We ran PW6B95-D3(BJ)//ωB97X-D3(BJ) on an intermediate of the gas-phase ligand exchange Cu(iPr-amd) + AlH(CH3)2 → CuH + Al(iPr-amd)(CH3)2 (singlet, with both the old and the new bonds; iPr-amd: N,N'-diisopropylacetamidinate) (remark: not checked against measurements) and found that its enthalpy minus the summed enthalpies of the isolated reactants, all at 298 K is -262.7 kJ/mol.
When the reactant complex of the gas-phase oxidative addition Rh(acac) + HI → RhH(acac)I (triplet; acac: acetylacetonate) is calculated with PW6B95-D3(BJ)//ωB97X-D3(BJ) (remark: not checked against measurements; a ground state's spin is unsure), the enthalpy minus the summed enthalpies of the isolated reactants, all at 298 K is -72.4 kJ/mol.